Crystal & Symmetry & Method & ⟨ħω_p⟩ [eV] \\
\hline
Zr$_{3}$Cd & Pm$\bar{3}$m & r²SCAN, from the Fermi surface & 3.25 \\
La$_{3}$B$_{2}$N$_{4}$ & Immm & r²SCAN+rVV10, from the Fermi surface & 2.47 \\
PaSc3Cd4 & Im-3m & r²SCAN, from the Fermi surface & 2.99 \\
Sc4CI4Cl & C2/m & r²SCAN+rVV10, from the Fermi surface & 1.62 \\
TlTa2Se4 & Imm2 & r²SCAN, from the Fermi surface & 2.13 \\
Tl$_{5}$Te$_{3}$ & I4/mcm & r²SCAN+rVV10, from the Fermi surface & 2.34 \\
Cu3Au-type Ni$_{3}$Sn & - & r²SCAN, from the Fermi surface & 1.74 \\
LuY$_{3}$C$_{4}$Cl$_{4}$ & Cm & r²SCAN+rVV10, from the Fermi surface & 3.98 \\